Calculated properties

Compound; Space group; Case; Functional; Remark; Result
P2Te2O7; No. 12; -; PBEsol; -; "lowest zone-centre optic mode frequency (negative when imaginary) -255.8 cm-1; direction-averaged optical dielectric constant 5.100; zero-frequency electronic refractive index (directional average) 2.258"
InTiGa2; No. 123; -; r2SCAN; -; lowest zone-centre optic mode frequency (negative when imaginary) 107.4 cm-1
Mg2CdZnO4; I-42m; -; r2SCAN+D3(BJ); -; "lowest zone-centre optic mode frequency (negative when imaginary) 130.4 cm-1; direction-averaged optical dielectric constant 3.675; zero-frequency electronic refractive index (directional average) 1.917"
V2PdAuS4; No. 164; -; PBEsol; -; lowest zone-centre optic mode frequency (negative when imaginary) 49.05 cm-1
Sr3Ca3PbS8; No. 166; -; PBEsol; -; lowest zone-centre optic mode frequency (negative when imaginary) 66.76 cm-1
CSi3; No. 187; +1.5% biaxial strain in the (0001) plane; r2SCAN; -; lowest zone-centre optic mode frequency (negative when imaginary) 92.99 cm-1
FeNiSi8; No. 65; -; SevenNet-0 (machine-learned potential); -; lowest zone-centre optic mode frequency (negative when imaginary) -31.39 cm-1
ordered Mg1.5Zn0.5SnO4; No. 166; -; r2SCAN; -; "lowest zone-centre optic mode frequency (negative when imaginary) 147.4 cm-1; direction-averaged optical dielectric constant 3.797; zero-frequency electronic refractive index (directional average) 1.948"
B4N3P; No. 8; -; PBEsol; -; lowest zone-centre optic mode frequency (negative when imaginary) 300.4 cm-1
Rb3K3Hg3Te2Se; No. 44; at 3 GPa; r2SCAN; -; "lowest zone-centre optic mode frequency (negative when imaginary) 13.49 cm-1; direction-averaged optical dielectric constant 6.192; zero-frequency electronic refractive index (directional average) 2.488"
Ga2SeSTe; No. 9; -; HSE06; -; lowest zone-centre optic mode frequency (negative when imaginary) 46.67 cm-1
ZnAl2SnAs4; No. 121; -; PET-OMAD-S (machine-learned potential); -; lowest zone-centre optic mode frequency (negative when imaginary) 72.37 cm-1
AgTaW2Mo4; P4/mmm; -; PET-MAD-S 1.6 (machine-learned potential); -; lowest zone-centre optic mode frequency (negative when imaginary) 106.2 cm-1
ordered Hf0.5Zr0.5Zn; No. 99; -; PET-OMAD-S (machine-learned potential); -; lowest zone-centre optic mode frequency (negative when imaginary) 99.65 cm-1
LiZrIrSi; F-43m; -; PET-MAD-S 1.6 (machine-learned potential); -; lowest zone-centre optic mode frequency (negative when imaginary) 170.2 cm-1
LaTeCl; Pnma; -; r2SCAN; -; "lowest zone-centre optic mode frequency (negative when imaginary) 60.81 cm-1; directionally averaged lattice thermal conductivity κL at 300 K 2.243 W/mK; orientation-averaged phonon thermal conductivity at 300 K for isotopically pure material 2.260 W/mK"
Al5N4As; No. 119; -; PET-OMAD-S (machine-learned potential); -; lowest zone-centre optic mode frequency (negative when imaginary) 107.1 cm-1
RhNi2Ag3; No. 123; -; MACE-MPA-0 (machine-learned potential); -; lowest zone-centre optic mode frequency (negative when imaginary) 68.08 cm-1
AgCuS (silver copper sulfide); No. 194; -; vdW-DF-cx; doubtful: it relaxed to a cell whose proportions differ from the given one's by over 8%; lowest zone-centre optic mode frequency (negative when imaginary) 46.85 cm-1
ZrTiOSe; No. 187; -; MACE-MPA-0 (machine-learned potential); -; lowest zone-centre optic mode frequency (negative when imaginary) 91.38 cm-1
ScIrGa2; No. 63; -3% uniaxial strain along [010]; PBEsol; -; lowest zone-centre optic mode frequency (negative when imaginary) 74.16 cm-1
SrPdTe; No. 216; -; rVV10; -; lowest zone-centre optic mode frequency (negative when imaginary) 70.16 cm-1
CaRhGa; No. 129; -; r2SCAN; -; lowest zone-centre optic mode frequency (negative when imaginary) 122.1 cm-1
BaSrCrTaO6; F-43m; at 8 GPa; r2SCAN; not the ground state; lowest zone-centre optic mode frequency (negative when imaginary) 82.01 cm-1
ordered Ge0.75Si0.25; No. 51; +1.5% biaxial strain in the (010) plane; GFN1-xTB (tight binding); -; lowest zone-centre optic mode frequency (negative when imaginary) 56.21 cm-1
ZrRhAl5; P4/mmm; -; HSE06; -; lowest zone-centre optic mode frequency (negative when imaginary) 149.7 cm-1
Al3NAs2; No. 119; at 8 GPa; r2SCAN; -; "lowest zone-centre optic mode frequency (negative when imaginary) 82.72 cm-1; directionally averaged lattice thermal conductivity κL at 300 K 25.23 W/mK; lattice contribution to the thermal conductivity normal to the c axis at 300 K 30.92 W/mK; orientation-averaged phonon thermal conductivity at 300 K for isotopically pure material 25.23 W/mK"
Gd2MnCo2; No. 71; -; MACE-MPA-0 (machine-learned potential); not the ground state; lowest zone-centre optic mode frequency (negative when imaginary) 82.94 cm-1
ZnBr2 (zinc bromide); No. 164; -; rVV10; -; lowest zone-centre optic mode frequency (negative when imaginary) 71.03 cm-1
ordered HfSSe0.5Te0.5; No. 156; -; r2SCAN+rVV10; -; lowest zone-centre optic mode frequency (negative when imaginary) 21.25 cm-1
PbTa2O6 (lead metatantalate); No. 12; -; vdW-DF2; -; lowest zone-centre optic mode frequency (negative when imaginary) 49.25 cm-1
SrMgSi; No. 131; -; SevenNet-0 (machine-learned potential); -; lowest zone-centre optic mode frequency (negative when imaginary) 71.10 cm-1